We ran ωB97X-D3(BJ) on the transition state for the gas-phase protolysis reaction SiCl4 + CH3CH2OH → SiCl3OCH2CH3 + HCl (on the singlet potential energy surface) and found that its Si-Cl distance (breaking bond) is 2.59 Å, its Mayer bond order for the Si-Cl bond being cleaved is 0.52, its H-O distance (breaking bond) is 1.09 Å, its Mayer bond order for the H-O bond being cleaved is 0.59, its Si···O separation in the nascent bond is 1.74 Å and its MBO(Si···O) for the bond being formed is 0.88.

When the NiCl2 + SiH(CH3)3 → NiHCl + SiCl(CH3)3 TS (ligand exchange, gas phase) (via the spin-triplet route) is calculated with ωB97X-D3(BJ), the Si···Cl separation in the nascent bond is 2.47 Å and the MBO(Si···Cl) for the bond being formed is 0.48.

When the reaction ScCl3(g) + Si2Cl6(g) → Sc(SiCl3)Cl2(g) + SiCl4(g) is calculated with ωB97X-D3(BJ), the d(Si–Cl) of the new bond in the second product is 2.02 Å, the MBO of the newly formed Si–Cl bond in product 2 is 1.25 and the charge on the silicon centre in the second product by Hirshfeld partitioning is 0.34 e.

We ran ωB97X-V on the post-reaction complex of the ligand exchange WH3(O)Cl + SiH4 → WH4(O) + SiH3Cl in the gas phase (singlet state) and found that its Si-Cl bond distance (bond that forms during the reaction) is 2.07 Å and its silicon-chlorine bond order from Mayer analysis for the bond that the reaction forms is 1.14.

When the gas-phase protolysis SiHCl3 + CH3SH → SiHCl2SCH3 + HCl is calculated with ωB97X-D3(BJ), the first reactant's reacting Si–Cl bond length is 2.03 Å, the BO_Mayer(Si–Cl) of the reacting bond in reactant 1 is 1.22, the first reactant's Hirshfeld charge on silicon is 0.35 e, the length of the reacting H–S bond in the second reactant is 1.34 Å and the H-S Mayer BO (reacting bond, reactant 2) is 0.98.

When the formation of CrO(SiH2ClO)Cl3 from CrO2Cl2 and SiH2Cl2 via gas-phase addition is calculated with ωB97X-D3(BJ), the separation in the product of the silicon and chlorine atoms whose bond was cleaved is 3.29 Å, the BO_Mayer(Si–Cl) of the broken bond in the product is 0.04, the length of the newly formed Cr–Cl bond in the product is 2.24 Å, the Mayer bond order of the new Cr-Cl bond in the product is 1.02, the length of the newly formed Si–O bond in the product is 1.68 Å and the Mayer bond order of the new Si-O bond in the product is 0.94.

When the post-reaction complex of the ligand exchange WH3Cl2 + SiH4 → WH4Cl + SiH3Cl in the gas phase (total electron spin 1/2) is calculated with ωB97X-D3(BJ), the Si-Cl bond distance (bond that forms during the reaction) is 2.07 Å and the silicon-chlorine bond order from Mayer analysis for the bond that the reaction forms is 1.10.

When the product complex of the gas-phase ligand exchange Co(tmeda)Cl2 + SiH(CH3)3 → CoH(tmeda)Cl + SiCl(CH3)3 (quartet; tmeda: tetramethylethylenediamine) is calculated with ωB97X-D3(BJ), the Si-Cl bond distance (bond that forms during the reaction) is 2.10 Å and the silicon-chlorine bond order from Mayer analysis for the bond that the reaction forms is 0.98.

When the gas-phase reaction SiHCl3 + CH3CH2OH → SiHCl2OCH2CH3 + HCl is calculated with ωB97X-D3(BJ), the first reactant's reacting Si–Cl bond length is 2.03 Å, the BO_Mayer(Si–Cl) of the reacting bond in reactant 1 is 1.22, the first reactant's Hirshfeld charge on silicon is 0.35 e, the length of the reacting H–O bond in the second reactant is 0.96 Å and the H-O Mayer BO (reacting bond, reactant 2) is 0.98.

We ran ωB97X-D3(BJ) on the gas-phase oxidative-addition TS for Mo(CH2CHCHCH2)2 + SiH2Cl2 → Mo(CH2CHCHCH2)2(SiH2Cl)Cl (via the spin-triplet route) and found that its Si-Cl distance (breaking bond) is 2.18 Å, its Mayer bond order for the Si-Cl bond being cleaved is 0.81, its Mo···Si separation in the nascent bond is 2.87 Å, its MBO(Mo···Si) for the bond being formed is 0.29, its Mo···Cl separation in the nascent bond is 2.46 Å and its MBO(Mo···Cl) for the bond being formed is 0.51.